DFT results

r²SCAN run on Heusler SnPd₂Lu finished: average DOS within approximately ±0.2 eV of the Fermi level = 0.411 states/eV per atom, avg. Fermi velocity v_F = 6.118 10⁵ m/s
GGA-PBEsol run on Cs2HgO2 (I4/mmm) finished: B_0 = 25 GPa
PET-OMAD-S (machine-learned potential) run on Rh₃Nb (Pm-3m, cubic) finished: B_0 = 249 GPa
MACE-MPA-0 (machine-learned potential) run on AlGa₂ScN₄ (Cmmm, orthorhombic) finished: volume = 9.9 Å^3/atom